Calculated properties

PBEsol gives AlBPSb in P3m1, No. 156 (9 GPa) a hole conductivity effective mass (directional harmonic mean) of 0.305 mₑ.
RPBE predicts that hexagonal tungsten carbide in P-6m2, No. 187 (7.5 GPa) has an electronic DOS in a window of about ±0.2 eV centered on the Fermi energy of 0.142 states/eV per atom, a direction-averaged ωp of 3.135 eV, an ωp (basal plane) of 3.129 eV, a c-axis unscreened plasma energy of 3.146 eV, a (ρλ)_avg over directions of 26.98 10⁻¹⁶ Ω m² and a ρ0λ within the basal plane of 25.95 10⁻¹⁶ Ω m².